cubic Laves phase LuAl2, +1.5% biaxial strain in the (001) plane / PBE / mean atomic volume: 19.9 Å³ per atom
Al1 In5 P6 in Cm, No. 8, +3% uniaxial strain along [001] / RPBE / hole conductivity effective mass (directional harmonic mean): 0.183 m_e
β-Si3N4, -0.5% biaxial strain in the (0001) plane / PBEsol (remark: doubtful) / electron effective mass m*: 0.49 m_e [measured: Si3N4 (amorphous): electron mass 0.5 m_e (film, approximate value)]
B1 In3 N4 in Cmc21, No. 36 / LDA / mean atomic volume: 12.2 Å³ per atom
clinoenstatite (MgSiO3) in P21/c / PBEsol / enthalpy of formation: -2.92 eV atom⁻¹ [measured: formation enthalpy -1546.8 kJ/mol (clinoenstatite, 298.15 K)]
TiZr2TaSi4 in Pmm2, +0.8% uniaxial strain along [010] / PBE / density of electronic states g(E) within roughly 0.2 eV on either side of the Fermi level: 0.537 states/eV per atom / energy relative to the unstrained structure: 0.433 meV atom⁻¹ / axial stress under uniaxial loading (tensile positive): 0.985 GPa
Ga1 N3 Sc1 Y1 in P3m1, No. 156 / r2SCAN / calculated energy band gap: 1.20 eV
Al1 As6 In5 in Immm, No. 71 / PET-OMat-S (machine-learned potential) / enthalpy of formation: 0.09 eV atom⁻¹
Cu1 K5 Se3 in P-62m, No. 189 / HSE06 / calculated minimum direct band gap: 1.667 eV
Ca2 Ge1 N4 Ti1 in I-4, No. 82, -2% biaxial strain in the (001) plane / PBEsol / calculated minimum direct band gap: 2.942 eV
Sc4InAl2N7 in R3m, -0.75% uniaxial strain along [1-100] / PBE / unit-cell edge length a: 3.129 Å / c-axis lattice parameter: 53.43 Å / crystal density: 4.888 g/cm3 / mean nearest-neighbor separation: 2.179 Å / smallest first-neighbour distance of nitrogen: 2.115 Å / maximum first-shell bond length around nitrogen: 2.303 Å
Mo3 N6 Nb2 Ti1 in P3m1, No. 156, +6.75% shear strain between [11-20] and [1-100] / r2SCAN / mean nearest-neighbor separation: 2.163 Å / smallest first-neighbour distance of titanium: 2.102 Å / maximum first-shell bond length around titanium: 2.154 Å